Task: estimate the WC result for FePdCo<sub>2</sub> (I4/mmm) (+2.4% biaxial strain parallel to (001), zero out-of-plane strain).
Answer: total magnetic moment per atom 1.65 μB per atom

Task: estimate the BLYP result for FeCoPd<sub>2</sub> (Fm-3m).
Answer: total magnetic moment per atom 1.40 μB per atom

Q: What does GGA-PBE give for TaTiO<sub>4</sub> (P2<sub>1</sub>/c)?
A: The total magnetic moment per atom is 0.16 μB per atom.

Q: What does GGA-PBEsol give for Pb<sub>2</sub>FeNbO<sub>6</sub> (P4/mmm) ([001]–[100] shear strain: +3%)?
A: The total magnetic moment per atom is 0.33 μB per atom.

Q: What does r²SCAN give for Hf<sub>3</sub>Co<sub>3</sub>GeSi<sub>2</sub> (P-6)?
A: The total magnetic moment per atom is 0.12 μB per atom.

Task: estimate the BLYP result for CdMn<sub>2</sub>SnO<sub>6</sub> (R3).
Answer: total magnetic moment per atom 0.79 μB per atom

Task: estimate the AM05 result for TaCoMo (P3m1).
Answer: total magnetic moment per atom 0.64 μB per atom

Q: What does GGA-PBE give for CaMn2P2 (P-3m1) (spins ferromagnetic)?
A: The total magnetic moment per atom is 0.69 μB per atom.

Task: estimate the WC result for CrFeGa2 (P4/mmm) (+2.4% uniaxial strain along [110]).
Answer: total magnetic moment per atom 0.00 μB per atom

Q: What does LDA give for B<sub>2</sub>CoNi (P4/mmm)?
A: The total magnetic moment per atom is 0.15 μB per atom.

Q: What does GGA-PBE give for ScCrO3 (P4mm) (at 3 GPa)?
A: The total magnetic moment per atom is 0.60 μB per atom.

Q: What does WC give for a freestanding sheet of AgCrP<sub>2</sub>Se<sub>6</sub>?
A: The total magnetic moment per atom is 0.30 μB per atom.

Task: estimate the GGA-PBE result for LuRu<sub>5</sub> (P6/mmm) (remark: doubtful).
Answer: total magnetic moment per atom 0.28 μB per atom

Task: estimate the LDA result for 1T-CrSe<sub>2</sub>.
Answer: total magnetic moment per atom 0.70 μB per atom

Task: estimate the r²SCAN result for MnGa<sub>4</sub> (Im-3m) (+2.4% (001) biaxial strain).
Answer: total magnetic moment per atom 0.00 μB per atom

Task: estimate the GGA-PBEsol result for Pb<sub>2</sub>CoZnS<sub>4</sub> (P4/mmm) (under an applied pressure of 2 GPa).
Answer: total magnetic moment per atom 0.20 μB per atom

Task: estimate the revPBE result for rock-salt CrN (Fm-3m) (remark: not the ground state).
Answer: total magnetic moment per atom 1.08 μB per atom

Q: What does GGA-PBEsol give for MnN<sub>2</sub>O<sub>6</sub> (Pa-3) (uniaxial strain ∥ [111]: -1%)?
A: The total magnetic moment per atom is 0.56 μB per atom.

Task: estimate the GGA-PBEsol result for Co3Pt3Al2 (Fmmm) (spins alternating (001) planes).
Answer: total magnetic moment per atom 0.00 μB per atom

Task: estimate the MS2 result for Co<sub>6</sub>PtPd (P4/mmm).
Answer: total magnetic moment per atom 1.44 μB per atom

Task: estimate the revTPSS result for CrNbCN (R3m).
Answer: total magnetic moment per atom 0.49 μB per atom

Task: estimate the GGA-PBEsol result for HFeO2 (Pnma).
Answer: total magnetic moment per atom 0.25 μB per atom

Q: What does HSE give for Ti2EuCaO6 (I-42m)?
A: The total magnetic moment per atom is 0.70 μB per atom.

Q: What does GGA-PBE give for Mn<sub>2</sub>Tl<sub>5</sub>Ge<sub>5</sub> (Cmcm)?
A: The total magnetic moment per atom is 0.00 μB per atom.